DFT results

Task: estimate the HSE06-D3(BJ)//r2SCAN+rVV10 result for the ligand transfer O* + PCl3 → O-PCl2* + Cl*, which hands Cl to a top Mo atom (originally bonded to 6 O) on bare α-MoO3(010) (1.29 nm² cell) (remark: not checked against measurements; an electron probably moves on adsorption; its electronic state is in doubt; the adsorbed molecule has all but reacted; the slab may be too thin; the surface has already gained unpaired spins).
Answer: reactant adsorption energy before reaction (negative means binding) -1.29 eV

Task: estimate the RPBE//r2SCAN+rVV10 result for the etch step (*O)3TiF + H2O(g) → (*O)2TiF(OH)···*OH (H2O adding across the Ti-O back bond; Ti in place of the reacting Si atom) on (101) surface of α-cristobalite SiO2 with a single-silanol density of 4.9 nm⁻² (1.63 nm² cell) (remark: not checked against measurements).
Answer: E_ads of the reactant (negative if bound) -0.02 eV, reaction energy from separated reactants to product 0.42 eV and reaction energy from separated reactants to product at the most favorable site found 0.14 eV

Q: What does rev-vdW-DF2//r2SCAN+rVV10 give for the etch step (*N)2(*NH)SiF + HCOOH(g) → (*N)2SiF(OCHO)···*NH2 (HCOOH adding across the Si-N back bond (to *NH)) on β-Si3N4(0001) with 6.0 NH2 and 6.0 NH per nm² (1.50 nm² cell) (remark: not checked against measurements)?
A: The reactant adsorption energy before reaction (negative means binding) is -0.62 eV, the reaction energy from the separated reactants to the product is 0.47 eV and the reaction energy from the separated reactants to the product, at the best site found is 0.42 eV.

Q: What does rev-vdW-DF2//r2SCAN+rVV10 give for the etch step (*Si)2SiF2 + HF(g) → (*Si)SiF3 + *SiH (HF breaking the Si-Si back bond; once the site has reacted with 1 HF) on Si(100)-(2×1):H with one H on each dimer atom (1.18 nm² cell) (remark: not checked against measurements)?
A: The reactant adsorption energy before reaction (negative means binding) is -0.25 eV and the reaction energy from the separated reactants to the product is -1.11 eV.

Task: estimate the RPBE//r2SCAN+rVV10 result for the etch step (*Si)3CH + H2O(g) → (*Si)3C(OH) + H2(g) (H2O replacing H) on H-covered 4H-SiC(000-1) with one adatom bound to each topmost C (0.98 nm² cell) (remark: not checked against measurements; on the hexagonally stacked one of this polytype's two terraces).
Answer: E_ads of the reactant (negative if bound) 0.05 eV, E_rxn (non-interacting products minus non-interacting reactants) 1.58 eV, reaction energy ΔEr (free reactants to adsorbed products, desorption excluded) 1.58 eV and E_des of the gaseous product 0.00 eV

Q: What does rev-vdW-DF2//r2SCAN+rVV10 give for the reaction H2O(g) → OH* + H* (dissociative adsorption) at the two atoms of one dimer (bare As and bare As) on c(4×4)β reconstruction of clean GaAs(001) (the dimer is the middle one of its block, 1.28 nm² cell) (remark: not checked against measurements)?
A: The reactant adsorption energy (negative if bound) is -0.23 eV and the reaction energy relative to the separated reactants is 1.22 eV.

Q: What does rev-vdW-DF2//r2SCAN+rVV10 give for the reaction SiH2I2(g) → SiH2I* + I* (dissociative adsorption) at two bonded surface atoms (bare Ge and bare Ge) on H/Ge(110) surface, H-covered everywhere but the reaction site (1.36 nm² cell) (remark: not checked against measurements)?
A: The reactant adsorption energy (negative if bound) is -0.48 eV and the reaction energy relative to the separated reactants is -1.71 eV.

Q: What does ωB97M-V//r2SCAN+rVV10 give for the reaction O-H* + HfCl4 → O-HfCl3* + HCl (first ligand exchange) on hydroxylated wurtzite ZnO(0001), with 5.6 bridging OH per nm² (1.08 nm² cell) (remark: not checked against measurements; a more strongly bound state lies off this path; the polar slab has an unscreened field)?
A: The reactant adsorption energy (negative if bound) is -3.76 eV.

Q: What does r2SCAN+rVV10 give for the etch step (*Si)2GeF2 + HF(g) → (*Si)GeF3 + *SiH (HF breaking the Ge-Si back bond; once the site has reacted with 1 HF) on Si0.5Ge0.5(100)-(2×1), with one H on each dimer atom (at a site where one Ge atom starts bonded to F at 1.74, F at 1.76, Si at 2.39, Si at 2.39 Å, 1.22 nm² cell) (remark: not checked against measurements; one random arrangement of the alloy)?
A: The reactant adsorption energy before reaction (negative means binding) is -0.47 eV and the reaction energy from the separated reactants to the product is -0.34 eV.

Task: estimate the rev-vdW-DF2//r2SCAN+rVV10 result for the reaction Ta(NMe2)5 → Ta(NMe2)4* + NMe2* (dissociative adsorption) on Ru(0001) clean surface (1.01 nm² cell) (remark: not checked against measurements).
Answer: reactant adsorption energy (negative if bound) -1.64 eV and reaction energy at the most stable site found, from separated reactants to product -2.97 eV

Q: What does RPBE//r2SCAN+rVV10 give for the reaction H2O → OH* + H* (dissociative adsorption) on bare a-InGaZnO4 (1.16 nm² cell) (remark: not checked against measurements; one patch of a glass that a learned potential made)?
A: The E_ads before reaction (negative = bound) is -0.87 eV, the reaction energy relative to the separated reactants is -0.89 eV and the reaction energy (from the separated reactants to the product, at the best site found) is -1.07 eV.

Task: estimate the ωB97M-V//r2SCAN+rVV10 result for the reaction O-H* + Si2H6 → O-SiH3* + SiH4 (first ligand exchange) on hydroxylated α-Al2O3(0001) with 15.3 bridging OH/nm² (1.37 nm² cell) (remark: not checked against measurements).
Answer: reactant adsorption energy (negative if bound) -0.43 eV, reaction energy with both reactants and products at infinite separation 0.54 eV, energy change from the separated reactants to the separated products, at the energetically preferred site found -1.24 eV, E(adsorbed products) − E(separated reactants), before desorption 0.17 eV and ΔE_des of the gaseous product 0.37 eV